Computed values

ordered TiAuIn0.5Ga1.5 (Fmmm, #69) by LDA (remark: doubtful: it includes the strain energy of another functional's geometry) → ΔE_mix vs. P4/mmm TiAuIn2 and P4/mmm TiAuGa2 27.50 meV per atom